Simulation summary

- ScNiAlO4 in Imma, neutral Al vacancy, 28-atom cell: r²SCAN+rVV10 (remark: not the ground state) net spin moment of the cell 5 μB, largest spin moment on one atom 1.232 μB
- InGa3Al4Se8 in P3m1, Fe substituting for Ga (site 3 of 3), 1 in 9: r²SCAN+D3(BJ) net spin moment of the cell 3 μB, largest spin moment on one atom 3.067 μB
- TiMo3S2Te6 in Pm, Fe substituting for Mo (next to 2 S and 4 Te), 1 in 6: HISS net spin moment of the cell 1.879 μB, largest spin moment on one atom 3.233 μB
- cubic antiperovskite Ca3GeO, Nb-on-Ca substitution (Nb_Ca), 1 of 21 replaced: r²SCAN+rVV10 net spin moment of the cell 3 μB, largest spin moment on one atom 1.633 μB
- SnCu2Cl6 in #146, O-on-Cl substitution (O_Cl) (site 2 of 2), 1 of 24 replaced: DD-r²SCANH net spin moment of the cell 1 μB, largest spin moment on one atom 0.622 μB
- RuAsSe in #4, C-on-As substitution (C_As) (site 1 of 2), 1 of 12 replaced: r²SCAN net spin moment of the cell 1 μB, largest spin moment on one atom 0.268 μB
- B1 ZnO, Nb-on-Zn substitution (Nb_Zn), 1 of 16 replaced: SCAN (remark: doubtful: the moment doesn't fit the electron count, so bands are partly filled on this k-mesh) net spin moment of the cell 2.132 μB, largest spin moment on one atom 1.681 μB
- AlCr4AgS8 in #216, neutral Al-on-Cr antisite defect (Al_Cr), 28-atom supercell: r²SCAN (remark: not the ground state) net spin moment of the cell 21 μB, largest spin moment on one atom 2.906 μB
- K2H2AlOF5 in Cmcm, Zn substituting for Al, 1 in 4: GGA-PBEsol net spin moment of the cell 1 μB, largest spin moment on one atom 0.208 μB
- La3NTe3 in #12, P-on-Te substitution (P_Te) (next to 5 La and 1 Te), 16.7% P doping: r²SCAN net spin moment of the cell 1 μB, largest spin moment on one atom 0.366 μB
- HfFe2PbO6 in #38, H-on-O substitution (H_O) (next to 1 Fe and 1 Hf), 16.7% H doping: PBEsol+SOC (remark: not the ground state) net spin moment of the cell 8.992 μB, largest spin moment on one atom 3.817 μB, largest orbital moment on one atom, in size 0.029 μB
- IrCa4O6 in #167, F-on-O substitution (F_O), 1 of 24 replaced: LDA net spin moment of the cell 2.998 μB, largest spin moment on one atom 0.495 μB
- rhombohedral PbCs4Br6, Au-on-Pb substitution (Au_Pb), 1 of 4 replaced: r²SCAN+rVV10 net spin moment of the cell 1 μB, largest spin moment on one atom 0.399 μB
- La2RbCsO4 in #187, neutral vacancy on the Cs sublattice (V_Cs), 32-atom supercell: r²SCAN net spin moment of the cell 1 μB, largest spin moment on one atom 0.083 μB
- TiSi3C4 in #38, neutral vacancy on the Si sublattice (V_Si) (site 1 of 2), 64-atom supercell: r²SCAN net spin moment of the cell 0.000 μB, largest spin moment on one atom 0.229 μB
- Lu2Si2O7 in #12, Nb-on-Si substitution (Nb_Si), 1 of 6 replaced: WC net spin moment of the cell 1 μB, largest spin moment on one atom 0.651 μB